crystal  space group  system  method  remark  result
acetic acid adsorbed on Si(111), with one OH on each top Si atom  -  coverage 0.87 per nm², intact  r²SCAN+rVV10  an idealized termination  min. d(H···O), H-bond with surface O-H as the donor 1.77 angstrom; maximum adsorption-induced C–O bond length change -0.031 angstrom; maximum adsorption-induced O–H bond length change 0.024 angstrom; maximum change in C–C bond length upon adsorption -0.007 angstrom
rearranged form of fluorinated β-Ga2O3(010), with terminal F and bridging F  -  recoil ejection of F from the surface, 1.37 nm² slab at 0 K, F launched along the outward normal from 0.31 Å below the top atom, 2 bonds to substrate Ga  DFT (r2SCAN)  -  mean d_F-Ga to the surface prior to the kick 1.90 angstrom; QTAIM charge of the kicked F atom prior to the kick -0.73 e; mean partial charge from Bader analysis on the gallium attached to it before momentum transfer 2.05 e
clean AlN(10-10)  -  surface N atom (bonded to 3 Al, and to Pt of the adsorbate; 0.1 Å above the adsorbate-free surface's top heavy atom; one of 2 alike) beside adsorbed Pt(MeCp)Me3 (with a ligand detached from its metal), surface coverage 1.08 nm⁻²  r²SCAN ΔSCF on r²SCAN+rVV10 geometries  its lab check passed, but had no case like this; partly dissociated, with a bond stretched by over 18%  N 1s chemical shift referenced to the substrate's own N 1s line -0.26 eV; initial-state contribution to the N 1s core-level shift relative to the substrate peak 0.04 eV; final-state relaxation term in BE(N 1s) − BE(substrate N 1s) -0.30 eV
pre-reaction complex of the gas-phase oxidative addition Pt(CH₃)₂(CO) + N₂H₄ → Pt(CH₃)₂(NH₂)₂(CO)  -  singlet state  r²SCAN-D4//ωB97X-D3(BJ)  not checked against measurements  enthalpy relative to the separated reactants at 298 K -118.6 kJ/mol
molybdenum monocarbide  #187  Be_Mo defect  DFT (r2SCAN)  -  QTAIM atomic charge q(Be) 1.62 e; Be site moment, m(Be) 0 Bohr magnetons; relaxation volume -2.1 Å3; minimum Be-C distance 2.04 angstrom; minimum Be-Mo distance 2.47 angstrom
amorphous In-Ga-Zn oxide (In:Ga:Zn = 4:1:1)  -  O atom (bonded to 4 In; 3.96 Å from the defect) at an O vacancy with one H 3.7 Å away (charge -1; as H on metal; the missing O was bonded to 4 In; the metals nearest to the vacant site are Ga at 1.7 Å, In at 1.7 Å, In at 1.8 Å, In at 3.2 Å and Zn at 3.6 Å)  LAK on r²SCAN geometries  such values missed their lab check; a learned potential made the glass; it may ionize in a larger cell; metals trap two of the electrons, and in HSE06 such forms are almost never as stable as charge +1  ¹⁷O NMR quadrupolar coupling parameter C_Q 1.67 MHz
reaction Ir(MeCp)(cod)* → Ir(cod)* + (MeCp)* on Ir(111) precovered with 5.0 O per nm²  -  1.61 nm² cell, cod: 1,5-cyclooctadiene  harmonic transition-state theory on RPBE//rev-vdW-DF2  the barrier may be too high, as the path starts above the reactants' lowest state; any barrier to entering the layer is left out; the saddle is mainly another motion than the bond's breaking; may be too fast, as any rise to the separated fragments isn't counted  decadic logarithm of the reactive sticking coefficient at 300 °C in the absence of blocking by the layer -23.0
MoO₂F₂* → MoO₂F* + F* on Mo(110) already carrying 10.7 × 10¹⁴ Si adatoms/cm²  -  lateral cell area: 1.12 nm²  RPBE//rev-vdW-DF2  no saddle, as the path falls straight to the products; the top lies below the separated reactants or products  barrier along the proposed path, relative to the gas-phase reactant -1.17 eV
a-SiO₂ with 4.1 F atoms/nm²  -  etch step (*O)SiF3 + HF(g) + HF(g) → *OH + HF(g) + SiF4(g) (HF breaking the last Si-O back bond, with a second HF as the proton's relay; once the site has reacted with 2 HF), four-coordinate Si site, Si-F = 1.56/1.57/1.57 Å and Si-O = 1.60 Å in the initial state, 1.60 Å bond dissociates, 1.45 nm² periodic cell  r²SCAN+rVV10  one patch of a glass that a learned potential made; one site of one small amorphous model; the surface is metastable, as it has a lower form; charges from the smooth valence density  AIM atomic charge of the reacting O at the TS geometry -1.56 e; AIM atomic charge of the reacting Si at the TS geometry 3.29 e
bixbyite indium(III) oxide  #206  Tc_In defect, charge +3, spin 1/2, on the In site with 6 O at a mean 2.19 Å, about C2 symmetry, nucleus: In with 5 O at 2.08 to 2.20 Å, 3.48 Å from the atom with the most spin, mean of 2 alike  DD-PBE0 on HSE06 geometries  the isotropic part lacks core polarization  ¹¹⁵In isotropic hyperfine constant 23.2 MHz; b(¹¹⁵In) (A∥ = a + 2b) 0.76 MHz
amorphous In-Ga oxide (In:Ga = 1:1)  -  O atom (neighbours Ga at 1.84 Å (which has 2 O), Ga at 1.86 Å (4 O), In at 2.15 Å (6 O); 2.94 Å from the defect) at an O vacancy holding one H (charge 0; as H on metal; the missing O was bonded to 3 In and 1 Ga; nearest metals Ga at 1.7 Å, In at 2.2 Å, In at 2.7 Å, In at 2.8 Å and Ga at 3.5 Å)  HSE06 on r²SCAN geometries  a learned potential made the glass; this form is never the stable one in HSE06  s-orbital spin population in the atom's PAW sphere 0.008 electrons; spin-up minus spin-down p occupancy of the atom's PAW sphere 0.045 electrons
amorphous Ga-Zn-O with Ga:Zn = 1:5  -  O atom (bonded to 4 Zn; 3.47 Å from the defect) at interstitial H (charge +1; as a hydroxyl; nearest metals Zn at 2.3 Å, Zn at 2.3 Å, Zn at 2.4 Å, Zn at 2.6 Å and Zn at 2.9 Å)  DFT (r2SCAN)  not checked against measurements; a learned potential made the glass; without the cell's charged background, about 0.2 eV higher per unit of positive charge; with the core hole its sign may differ  initial-state oxygen 1s core-electron binding energy minus its mean value in the film without defects 0.10 eV; O 1s binding energy shift in the initial-state approximation, relative to the same atom without the defect 0.07 eV
ZB gallium arsenide  -  nearest-neighbor V_Ga–Si_Ga pair, charge -1, spin 1/2, about C1 symmetry, nucleus: Ga with 4 As at 2.45 to 2.48 Å, 2.45 Å from the atom with the most spin  PBEsol on HSE06 geometries  -  net spin within the atom's Voronoi cell 0.016 electrons
wurtzite zinc oxide  #186  nearest-neighbor V_Zn–Cu_Zn pair, M_tot = 2 μ_B at q = -1, M_tot = 1 μ_B at q = -2, metastable state at q = -1  DFT (r2SCAN)  -  configuration-coordinate difference ΔQ between the q = -1 and q = -2 equilibrium geometries 1.76 amu^½ Å; peak atomic displacement for the -1/-2 charge-state pair 0.15 angstrom
SiO2 on Si0.5Ge0.5(001) strained to Si  -  Si dangling bond (backed by two Si and one Ge, a centre of the Pb family) near the interface, 0.9 Å into the Si0.5Ge0.5 from interface 1, total charge 0, reaction: Si-H → bare Si + H on a nearby anion  r²SCAN + transition-state theory with a kT/h prefactor  one path at one site in one model; the same calculation in HSE06 missed its lab check  log10 of the ZPE-corrected forward rate constant in s⁻¹ at 125 °C -12.1; log10 of the ZPE-corrected forward rate constant in s⁻¹ at 400 °C -1.7
normal In-O bond in the near-interface region of Al₂O₃ on cation-terminated In₀.₅Ga₀.₅As(001)  -  0.5 Å into the amorphous Al2O3 from interface 1, the upper cation-terminated (001) face of In0.5Ga0.5As against Al2O3, total charge 0, reaction: In-O + H2O → In-OH + H-O  r²SCAN+rVV10  one path at one site in one model; not checked against measurements  forward activation energy 0.47 eV
isolated Au adatom on strained Ti(0001) (in-plane ε_xx = ε_yy = −3%)  -  -  transition-state theory on PBEsol  not checked against measurements; the program warned about an electronic state; the clean slab's structure differs between functionals  hopping rate per path in the easiest direction at 25 °C 4.2e+10 s⁻¹
splitting of surface-bound W(CH₃)₆ into adsorbed W(CH₂)(CH₃)₅ and one hydrogen adatom on the silicon-terminated (112) face of tetragonal WSi₂ precovered with 4.8 iodine atoms per square nanometer  -  lateral cell area: 1.24 nm²  optB88-vdW//rev-vdW-DF2  the same calculation in rev-vdW-DF2 missed its lab check on clean surfaces' barriers; the surface itself rearranges; the layer rearranges into a higher form than its reference, and a lower one may exist; a lower path, on which other bonds change too, may exist; only an estimate, as no saddle converged; the clean surface's value is doubtful  ΔΔE_TS (covered − clean, each vs. gas phase) 1.95 eV
IGZO  #10  Au_Ga defect, Ga and Zn ordered in rows, charge -1, spin 1/2, about Cs symmetry, nucleus: Au with 5 O at 2.07 to 2.35 Å, part of the defect and with the most spin  DD-PBE0 on HSE06 geometries  -  net spin within the atom's Voronoi cell 0.540 electrons
4-layer GaS with stacking sequence AbbA-BccB-CbbC-AccA  -  anion positions in capital letters, lowest atomic plane first  rev-vdW-DF2 with spin-orbit coupling  not checked against measurements  calculated band gap 1.74 eV
chlorinated monoclinic-phase HfO₂(-111), 2.3 nm⁻² terminal Cl plus 6.9 nm⁻² bridging Cl  -  one impact of a neutral 15 eV Ar atom, incident along the normal, aimed at a point 0.1 Å from the highest atom, which is Cl, on a line that passes 0.07 Å from Cl 2.1 Å above the top and 0.70 Å from Hf 0.2 Å below the top, slab at 0 K, depths below the host's highest atom, negative above it  r²SCAN molecular dynamics  the total energy wasn't well conserved; one trajectory, not a mean  kinetic energy of the substrate at t = 98.8 fs 4.96 eV; kinetic energy of the substrate at t = 133.9 fs 5.79 eV; kinetic energy of the substrate at t = 166.9 fs 6.41 eV; kinetic energy of the substrate at t = 208.9 fs 5.56 eV; kinetic energy of the substrate at t = 292.9 fs 5.45 eV
Au at the coincidence interface of Cu(111) with Ta-terminated WC-type TaN(0001)  -  one solute atom per 0.66 nm², matched at 4:3 surface cells, rotated by 30°, TaN strained by -0.6% and -0.6%  DFT (PBEsol)  the same calculation in r2SCAN missed its lab check; an idealized interface, with no sites tried inside the TaN; the conductor would break within itself first  Rice-Wang change in work of separation per solute atom, solute on the Cu fracture surface (negative if embrittling) -0.51 eV
antipolar Pbca phase of HfO₂ with Sc substituted on 6.25% of the cation sites and 1.56% of the O sites vacant for charge compensation  -  epitaxial constraint: polar phase (111), biaxial strain -1%, orientation of lowest energy for this phase, 1 SQS, Hf₃₀Sc₂O₆₃  DFT (r2SCAN)  not checked against measurements  pseudocubic lattice parameter, shortest axis 4.997 angstrom; intermediate-length cell edge in the pseudocubic setting 5.054 angstrom; longest pseudocubic lattice constant 5.218 angstrom
BPSG oxide with atomic ratios B/Si = 3/14 and P/Si = 2/14 (simulation cell Si₂₈B₆P₄O₇₅)  -  reaction Si-O + CH3OH → Si-OCH3 + H-O of one molecule with one Si-O bond, cleavage of one 1.66 Å bond chosen for a low-lying transition state, between an attacked Si bonded to 4 O and a leaving O bonded to 1 P and 1 Si with a bond angle of 123°  PBE0-D3(BJ) on r²SCAN+rVV10 geometries  barely checked against measurements; the glass is a bond-switching model; other bonds change too; probably about 0.2 eV too low, to judge by coupled cluster on molecules; a higher saddle may lie on the way  reaction barrier measured from the molecule's most stable state beside the bond 0.65 eV
HNMe2 adsorbed on hydroxylated α-Al2O3(1-102), with 4.1 terminal OH and 4.1 bridging OH per nm²  -  adsorbed as the whole molecule, 0.82 per square nanometre  rev-vdW-DF2//r²SCAN+rVV10  not checked against measurements  adsorption energy (negative if bound) -1.44 eV
bixbyite yttria  -  nearest-neighbor Ge_Y–Al_Y pair, charge -1, C1 symmetry, further mode above the host's phonon bands: the only one, largest on an O with 3 Y as neighbours  DFT (r2SCAN)  -  harmonic vibrational frequency 643 cm⁻¹
iridium monosilicide  #62  osmium diffusion via vacancies, Ir-substitutional, in a pair with V_Ir, axes chosen so that c > a > b  RPBE on r²SCAN geometries  not checked against measurements  solute–vacancy binding energy (positive = attractive) 0.07 eV
exchange reaction TaH(CH₃)₂Cl₂(g) + BH₃(g) → TaH₂(CH₃)Cl₂(g) + BH₂CH₃(g)  -  -  transition-state theory with Eckart tunneling on r²SCAN-D4//ωB97X-D3(BJ)  not checked against measurements; in ωB97M-V at 300 °C it's limited by collisions, so only an upper bound; overstated, as the saddle lies below the reactants; the pair may be trapped as a complex  common logarithm of the high-pressure limiting rate coefficient in cm³ molecule⁻¹ s⁻¹ at 100 °C -9.2; common logarithm of the high-pressure limiting rate coefficient in cm³ molecule⁻¹ s⁻¹ at 200 °C -9.2; common logarithm of the high-pressure limiting rate coefficient in cm³ molecule⁻¹ s⁻¹ at 300 °C -9.1; common logarithm of the high-pressure limiting rate coefficient in cm³ molecule⁻¹ s⁻¹ at 400 °C -9.1
first intermediate in the aqueous cleavage of the Zr-O bond of Zr(OSiH3)2(OH)-OSiH3 (a cluster model of a silicate of Zr) by HF  -  3 further explicit waters, etchant at 1 mol/L, a path on which the metal first binds the new group; at this point: with the bond whole and a new group other than water on the metal  B3LYP-D4/C-PCM  -  interatomic distance r(Zr-O) for the bond to the departing group 2.076 angstrom; internuclear separation R(Zr–F) of the new bond 2.011 angstrom; bond angle between the newly attached and departing groups 161 °
molybdenum mononitride  #62  interstitial helium (Heᵢ) diffusion  r²SCAN+rVV10 on rescaled r²SCAN geometries  not checked against measurements  migration energy E_m along [010] excluding zero-point energy 1.05 eV; migration energy E_m along [010] including r2SCAN ZPE 1.02 eV
zero-bias MIM junction of FE Hf₀.₅Zr₀.₅O₂(111) (Pca2_1) with Ru(0001) on both sides  -  6 cation planes thick, ordered alloy, hcp Ru strained to fit the film, abrupt single-domain model, polarization counted from cubic fluorite, with Sc in place of all the outermost cations and 1/2 O removed for each outermost cation at its top interface, polarized away from the top interface  PBEsol on r²SCAN+rVV10 geometries  not checked against measurements  ΔΦ_Bn (top interface, vs. stoichiometric interface) 0.34 eV
4H-silicon carbide  -  nearest-neighbor V_Si–P_Si pair, Si_h–Si_k site pair, M(q = -1) = 2 μ_B, M(q = -2) = 1 μ_B  DD-r²SCAN  such values missed their lab check  full width at half maximum of the emission band at 0 K for electron capture at charge -1 0.36 eV; luminescence band width at 0 K for capture of a hole by the defect with charge -2 0.38 eV